NaSbN2 [Pna21, #33] by r²SCAN+rVV10 → E_form 0.03 eV atom⁻¹
WAlSi [P4/nmm, #129] by r²SCAN → E_form -0.20 eV atom⁻¹
Sc8Zr4Co2RuSnGe2 [Immm, #71] by r²SCAN → E_form -0.48 eV atom⁻¹
Sr10CoFe4Mo5O30 [P-1, #2] by r²SCAN+U → E_form -2.54 eV atom⁻¹
AgF2 [R-3m, #166] by r²SCAN → E_form -1.23 eV atom⁻¹ [measured: AgF2 (Pbca): formation enthalpy = -86 kcal/mol (298 K)]
SrB12O19 [Pmn21, #31] by r²SCAN → E_form -2.63 eV atom⁻¹
Ba2La2Bi3 [R-3m, #166] by r²SCAN+rVV10 → E_form -1.09 eV atom⁻¹
KSr7Al4Nb4O24 [P-43m, #215] by r²SCAN → E_form -3.18 eV atom⁻¹
MoN2 [P63/mmc, #194] by r²SCAN → E_form -0.41 eV atom⁻¹
ordered FeAs0.25P0.75 [Pm, #6] by r²SCAN → E_form -0.34 eV atom⁻¹
LuZr2NiPt2Sn2Bi [C2221, #20] by r²SCAN → E_form -0.98 eV atom⁻¹
Y7IrO12 [R-3, #148] by HSE → E_form -3.35 eV atom⁻¹
K2(NO2)(NO3) [P21/m] by r²SCAN → E_form -1.02 eV atom⁻¹
HgBe3Te4 [P-43m] by r²SCAN+rVV10 → E_form -0.33 eV atom⁻¹
WTe2S2O15 [P-1] by r²SCAN+D4 → E_form -1.31 eV atom⁻¹
La3NTe [Pnma] by GGA-PBEsol → E_form -1.20 eV atom⁻¹
Ca2Pd2Sb [P4/mbm, #127] by r²SCAN → E_form -0.81 eV atom⁻¹
Zr4Ta4C7 [I4/mmm] by r²SCAN → E_form -0.80 eV atom⁻¹
CaY2Co2Si3O12 [I41/acd] by r²SCANh → E_form -3.06 eV atom⁻¹
Ag11V12O36 [C2] by r²SCAN+U → E_form -1.74 eV atom⁻¹
Ba4As2Te [I-42d, #122] by r²SCANh → E_form -1.64 eV atom⁻¹
Sr7ZnMn16F48 [P31m, #157] by HSE → E_form -3.19 eV atom⁻¹
Bi2In3O5F5 [P-1, #2] by r²SCAN → E_form -2.13 eV atom⁻¹
RbYHf2O6 [P21/c, #14] by r²SCAN+rVV10 → E_form -3.56 eV atom⁻¹